ωB97M-V/SMD//B3LYP-D4 run on the aqueous cleavage of the Hf-O bond of Hf(OH)3-OHf(OH)3 (a cluster model of HfO2) by two HF, 3 further explicit waters, etchant at 1 mol/L, its parts already together, a path on which the metal first binds the new group (remark: this method missed its lab check; includes the metal's uptake of water; the metal may hold too few waters; forms with a further bridge, which can be much lower, were left out) finished: relative electronic energy of TS2 (Hf–F bond forming, separated reactants = 0) = -224.3 kJ/mol
ωB97M-V/SMD//B3LYP-D4 run on aqueous cleavage of the Ti-N bond of Ti(OOH)(OH)2-NHTi(OH)3 (a cluster model of titanium nitride in peroxide) by HF2⁻, 3 extra explicit H2O, [etchant] = 1 M, incoming ligand coordinates to the metal first (remark: this method missed its lab check; no saddle was found, so a constrained structure stands in for it; a structure keeps a stray imaginary mode; includes the metal's uptake of water; the metal may hold too few waters; forms with a further bridge, which can be much lower, were left out) finished: ΔE_elec of the Ti–N bond-breaking transition state TS2 vs. separated reactants = -101.3 kJ/mol